At the PBE level, Pb1 S4 Se2 Sn5 (#38) shows a heat of formation of -0.4 eV per atom.

According to r²SCAN, Si5GeN8 (I-4) has an E_mix (ref. Ge3N4 and Si3N4, both I-43d) of 4.120 meV/atom.

At the r²SCAN level, the (11-20) ordered ZnS0.5Se0.5 surface (#156) (3.9 Å thick) shows an E_vac − E_CBM of 3.1 eV.

According to HSE06, a 2D sheet of ordered SiAs0.5P0.5 (remark: doubtful) has an E_vac − E_CBM of 3.6 eV.

At the PBE level, Al4 As4 Ga2 P1 Sb1 (#21) shows an empirically estimated Vickers hardness of 5.852 GPa, an aggregate compressional wave velocity V_P of 5.365 km s⁻¹, a speed of sound (shear waves, polycrystal) of 3.109 km s⁻¹ and a Debye temperature (elastic) of 355.4 K.

At the MS2 level, Al3 N1 P2 (#156) shows a calculated maximum bandgap in the neighbourhood of the Fermi energy of 0.461 eV and a calculated gap between the highest occupied and lowest unoccupied levels of 0.461 eV.

According to PBE, the (0001) Li5 Sn2 surface (#166) (19.8 Å thick) has a surface energy per unit area of 0.7 J m⁻².

At the PBEsol level, the (1 1 0) As2 In3 P1 surface (#20) (11.4 Å thick) shows an average nearest-neighbor distance of 2.589 angstrom, a slab thickness d between the centres of the outermost atoms of 10.19 angstrom and a shortest interatomic distance of 2.524 angstrom.

Experiment gives VO2 (P21/c) a work function of 4.81 eV. According to PBEsol, the (0 0 1) tetragonal rutile VO2 surface (7.0 Å thick) has a work function Φ of 4.7 eV.

According to PBEsol, the (1 0 1) Ba1 Mn2 P2 surface (#139) (7.2 Å thick) has an average nearest-neighbor distance of 2.415 angstrom, a slab thickness d between the centres of the outermost atoms of 6.037 angstrom and a shortest interatomic distance of 2.216 angstrom.

According to PBE, the (1 1 0) chalcopyrite CuAlS2 surface (3.8 Å thick) has an average nearest-neighbor distance of 2.226 angstrom, a slab thickness d between the centres of the outermost atoms of 2.703 angstrom and a shortest interatomic distance of 2.220 angstrom.

According to PBEsol, ordered Cs0.5Rb0.5H2PO4 (#6) (remark: doubtful) has a harmonic mean of the directional hole effective masses of 5.001 mₑ.

Experimentally, bulk ZnSe (F-43m) has a band gap of 2.8 eV (bulk). At the HSE06@PBE level, the (1 1 0) zinc-blende ZnSe surface (12.0 Å thick) shows a calculated energy gap of 2.7 eV.

According to r2SCAN+rVV10, ordered MoS0.5Se0.5Te (#156) has a cell length a of 3.384 angstrom and a unit-cell parameter c of 13.49 angstrom.

According to PBE+D3, a 2D sheet of ordered GaSe0.5S0.5 (#156) (3 layers thick) has a harmonic mean of the directional hole effective masses of 5.046 mₑ.

According to PBEsol, Cu1 S2 Zn1 (#156) has a density of states within about 0.2 eV of the Fermi energy of 0.461 states/eV per atom and a ⟨v_F⟩ of 4.011 10⁵ m/s.

At the PW91 level, the neutral K self-interstitial (K_i) in Au4 K1 Sn2 (#140) (28-atom cell, chemical potentials of the pure elements) (remark: doubtful: it includes the strain energy of another functional's geometry) shows a defect formation enthalpy ΔH_f of 0.4 eV.

According to PW91, the (001) surface of Ti4NbN5 (Immm) (22.8 Å film) has a density of states within about 0.2 eV of the Fermi energy of 0.449 states/eV per atom.

At the LDA level, the (11-20) surface of w-BN (P63mc) (5.1 Å film) shows a valence band maximum below the vacuum level of 6.9 eV.

According to PBE, the (1 1 0) Cr2 Mo1 N2 Nb1 surface (#99) (4.2 Å thick) (remark: doubtful) has a work function Φ of 4.0 eV.

At the r²SCAN level, Ag (#225) shows a density of states within about 0.4 eV of the Fermi energy of 0.289 states/eV per atom.

According to PBE, a substitutional Mg impurity at the Li site (Mg_Li) in C1 Li1 (#71) (12.5% Mg-doped, under -1.5% (100) epitaxial strain) has a cell length a of 3.601 angstrom, a cell parameter along the b axis of 4.757 angstrom, a unit-cell parameter c of 5.286 angstrom, an average distance from the dopant site to its 2 nearest neighbors of 2.169 angstrom and a per-atom volume change ΔV/V_0 of -1.836 %.

At the PBEsol level, a thin (100)-oriented layer of Mn1 P1 (~10 Å thick) shows a density of states within about 0.2 eV of the Fermi energy of 0.812 states/eV per atom, a spin polarization near the Fermi level of -14.72 % and a largest local magnetic moment (spin contribution) of 1.859 μB.

At the RPBE level, the (100) surface of GaAlS3 (C2/m) (7.6 Å film) shows an E_vac − E_CBM of 4.5 eV.

At the PBE level, the (1 1 0) Nb1 P1 surface (#109) (4.7 Å thick) shows a work function Φ of 4.7 eV.

At the PBE level, Bi1 Sb1 Se1 Te2 (#6) shows a harmonic mean of the directional hole effective masses of 0.251 mₑ.

According to PET-OMat-S+D3(BJ) (machine-learned potential), ordered K0.6Na0.4Cl (#71) has a G_Hill of 11.38 GPa and a Young's modulus E in the Hill approximation of 28.96 GPa.

At the PBEsol level, the (11-20) surface of NiCuAl3 (P-3m1) (8.1 Å film) shows a surface energy per unit area of 1.5 J m⁻².

According to HSE06@PBE, a 2D sheet of In2 Te5 (#36) (2 layers thick) has a calculated minimum direct band gap of 1.547 eV.

At the SevenNet-l3i5 (machine-learned potential) level, Ba1 Ni1 S2 (#129) shows a heat of formation of -1.2 eV per atom.

At the PBEsol+D3 level, a sheet of 1T-SnSe2 (P-3m1) (3 layers) shows a cleavage energy of 0.4 J m⁻².

In experiments on Al (Fm-3m), the mean surface energy is 0.98 J/m². According to r2SCAN+D4, the (10-11) Al surface (#166) (17.5 Å thick) (remark: doubtful: it includes the strain energy of another functional's geometry) has a surface energy per unit area of 0.8 J m⁻².